Computed values

Cu3TaTe4 (space group P-43m) | HSE06 | theoretical minimum vertical gap between the valence and conduction bands 2.25 eV | theoretical band gap with SOC 1.60 eV
triclinic NaGeSi₂BO₈ (space group P-1) | HSE06 | theoretical minimum vertical gap between the valence and conduction bands 6.49 eV
cubic BAs (space group F-43m) | r²SCAN | theoretical minimum vertical gap between the valence and conduction bands 3.44 eV; vs experiment: smallest direct gap 4.12 eV (298 K, ellipsometry)
AgCdZnAlS4 (space group I-4) | HSE06 | theoretical minimum vertical gap between the valence and conduction bands 2.82 eV
cubic Tl₂MoO₄ (thallium molybdenum oxide) (space group Fd-3m) | HSE06 | theoretical minimum vertical gap between the valence and conduction bands 2.63 eV | theoretical band gap with SOC 2.45 eV
κ-Ga₂O₃ (space group Pna2₁) | HSE06 | theoretical minimum vertical gap between the valence and conduction bands 4.28 eV; vs experiment: smallest direct gap 5.0 eV (ε (κ))
monoclinic Ca₂PbY₂O₄(BO₃)₂ (space group P2₁/c) | HSE06 | theoretical minimum vertical gap between the valence and conduction bands 3.83 eV
rhombohedral Cs₇K₂Ag₃As₂I₆ (space group R-3m) | HSE06 | theoretical minimum vertical gap between the valence and conduction bands 2.34 eV | theoretical band gap with SOC 2.27 eV
cubic Be₄PoTe₃ (space group P-43m) | HSE06 | theoretical minimum vertical gap between the valence and conduction bands 2.20 eV | theoretical band gap with SOC 1.71 eV
PbMg2O4 (space group P4122) | HSE06 | theoretical minimum vertical gap between the valence and conduction bands 2.92 eV | theoretical band gap with SOC 2.92 eV
zincblende BeO | HSE06 | theoretical minimum vertical gap between the valence and conduction bands 9.47 eV; vs experiment: BeO (P63mc): band gap 10.6 eV
triclinic GaC₅NH₅I₃ (space group P-1) | HSE06 | theoretical minimum vertical gap between the valence and conduction bands 3.87 eV
tetragonal Ba₄CaSiOTe₂ (space group I4/mcm) | HSE06 | theoretical minimum vertical gap between the valence and conduction bands 1.29 eV
rhombohedral MgHfO₃ (magnesium hafnium oxide) (space group R3c) | r2SCAN+U | theoretical minimum vertical gap between the valence and conduction bands 5.92 eV
YAlO3 (space group Pnma) | HSE06 | theoretical minimum vertical gap between the valence and conduction bands 7.46 eV | theoretical band gap with SOC 7.42 eV | density 5.37 g cm⁻³ | E_hull (compound itself excluded from the hull) 7 meV per atom; vs experiment: density 5.35 g/cm³ (orthorhombic, single crystal, undoped)
triclinic (COS)₃(CO₂)₁₄ (space group P1) | HSE06 | theoretical minimum vertical gap between the valence and conduction bands 6.15 eV
Mg2Sc2Ti2O9 (space group P-3c1) | HSE06 | theoretical minimum vertical gap between the valence and conduction bands 5.68 eV | density 3.90 g cm⁻³ | E_hull (compound itself excluded from the hull) 26 meV per atom
tetragonal NaLiGeWN₄ (space group I-4) | r²SCAN | theoretical minimum vertical gap between the valence and conduction bands 1.29 eV
YCdScTe4 (space group Imma) | HSE06 | theoretical minimum vertical gap between the valence and conduction bands 0.59 eV | theoretical band gap with SOC 0.28 eV
trigonal BaSrPt₂O₆ (barium strontium platinum oxide) (space group P31m) | HSE06 | theoretical minimum vertical gap between the valence and conduction bands 3.72 eV
KGeTaO5 (space group Pnna) | HSE06 | theoretical minimum vertical gap between the valence and conduction bands 5.57 eV
cubic Na₃AsSe₃ (space group P2₁3) | HSE06 | theoretical minimum vertical gap between the valence and conduction bands 2.88 eV | theoretical band gap with SOC 2.75 eV
orthorhombic Li₄CdTe₃ (lithium cadmium telluride) (space group C222₁) | HSE06 | theoretical minimum vertical gap between the valence and conduction bands 2.73 eV
orthorhombic MgCrVO₄ (magnesium chromium vanadium oxide) (space group Imma) | HSE06 | theoretical minimum vertical gap between the valence and conduction bands 3.00 eV
orthorhombic Cu₃VSe₂S₂ (space group Cmm2) | r2SCANh | theoretical minimum vertical gap between the valence and conduction bands 2.06 eV | theoretical band gap with SOC 1.66 eV | density 4.65 g cm⁻³ | E_hull (compound itself excluded from the hull) -1 meV per atom
trigonal Cd₃I₅ (cadmium iodide) (space group P-3m1) | HSE06 | theoretical minimum vertical gap between the valence and conduction bands 2.91 eV
tetragonal Mg₃WN₄ (magnesium tungsten nitride) (space group I-42m) | HSE06 | theoretical minimum vertical gap between the valence and conduction bands 4.41 eV
tetragonal Ra₂SnO₄ (radium tin oxide) (space group I4/mmm) | HSE06 | theoretical minimum vertical gap between the valence and conduction bands 4.22 eV | theoretical band gap with SOC 3.79 eV
rhombohedral Sb₂TeSe₂ (space group R3m) | HSE06 | theoretical minimum vertical gap between the valence and conduction bands 0.64 eV
monoclinic NaMg₂GaTe₄ (sodium magnesium gallium telluride) (space group C2/m) | HSE06 | theoretical minimum vertical gap between the valence and conduction bands 2.08 eV | theoretical band gap with SOC 1.82 eV
Nb2WMo2O14 (space group C2/c) | HSE06 | theoretical minimum vertical gap between the valence and conduction bands 3.39 eV | theoretical band gap with SOC 3.31 eV
monoclinic InGaO3 (space group C2/m) | HSE06 | theoretical minimum vertical gap between the valence and conduction bands 3.49 eV; vs experiment: band gap 3.3 eV (β-Ga2O3 type, approximate)